## HZO (HfZrO₄) (Cmmm), Al-for-Zr substitution, in the growth environment that most promotes this defect
r2SCAN with HSE06 band edges results
E_form at the VBM (q = +1): 2.04 eV
E_form at the VBM (q = 0): 2.16 eV
E_form at the VBM (q = -1): 3.15 eV

## (101)-oriented Pd₂CaP₂ surface (I4/mmm), terminated by Pd over P
r²SCAN results
E_vac − EF: 4.8 eV

## Ag₅PO₄Se (P4/nmm), F-for-O substitution, in the growth environment that most promotes this defect
r2SCAN with HSE06 band edges results
E_form at the VBM (q = +1): -0.40 eV
E_form at the VBM (q = 0): 0.93 eV

## polar orthorhombic hafnium oxide (Pca2₁), complex formed by a missing O atom and a Ti-for-Hf substitution
PBE0 results
(+1/+2) defect level above the top of the valence band: 3.77 eV
(−1/+1) defect level above the top of the valence band: 4.60 eV
(−2/−1) defect level above the top of the valence band: 5.56 eV
(−4/−2) defect level above the top of the valence band: 6.00 eV

## (001)-oriented CrCoSe₂ surface (Pmm2), terminated by Se over CoCr
r2SCAN+rVV10 results
average surface energy of the two slab faces: 0.18 J/m²
cleavage energy per unit area: 22.2 meV/Å^2
directionally averaged mean tensile surface stress f: 0.1 N/m

## cesium strontium fluoride (CsSrF₃) (Pm3̄m), (100) slab, terminated by SrF₂ over CsF, from the bulk band edges
r²SCAN results
VBM depth below vacuum: 6.7 eV

## (101̄1)-oriented MgB surface (R3̄m), terminated by Mg over B
r²SCAN results
shift of the outer Mg atoms toward the vacuum, relative to the slab midplane: 0.85 angstrom

## (100)-oriented PbMgCa surface (Pnma), terminated by Ca over Mg
r²SCAN results
E_vac − EF: 2.2 eV

## anatase TiO2 (I41/amd), N on O's site next to interstitial H
r²SCAN results
remark: N_O–H_i(+6) may not be converged
binding energy Eb (positive means attraction) for N_O⁺⁵ + Hᵢ⁺¹ -> (N_O-Hᵢ)⁺⁶: -0.16 eV

## c-silicon, complex formed by a F interstitial and a C interstitial
r²SCAN results
remark: at or just beyond a band edge in HSE06
(0/+2) defect level above the top of the valence band: -0.28 eV

## Mg₈B₅N₁₀I (Imma), Li-for-Mg substitution, 8i site at (0.2, 0.25, 0.03), under the growth conditions most favorable for the defect
r2SCAN with HSE06 band edges results
remark: further charges may be stable
E_form at the VBM (q = 0): 2.82 eV
E_form at the VBM (q = -1): 3.96 eV

## (011)-oriented Co₄Nd₂Ba₂O₁₁ surface (Pmmm), terminated by half a layer of O over O, from the bulk band edges
r²SCAN results
remark: 4f levels left out
VBM depth below vacuum: 4.9 eV